First-principles data

compound & functional & remark & mass density [g/cc] & tensile modulus [GPa] & mean number of nearest neighbours around a cation & average bond length [angstrom] & formation energy E_f [eV atom⁻¹] \\
\hline
amorphous Sn45In29Zn18Ga8 oxide & r2SCAN+rVV10 & a learned potential made the glass & 6.449 & 118 & 5.47 & 2.077 & -1.75 \\